DFT results

formula	symmetry	method	remark	electronic density of states near the Fermi level (within about 0.2 eV) [states/eV per atom]
EuNi3	R-3m	hybrid DFT (HSE06)	doubtful: the cells may be in different spin or electronic states, so their differences needn't come from the stated change	0.555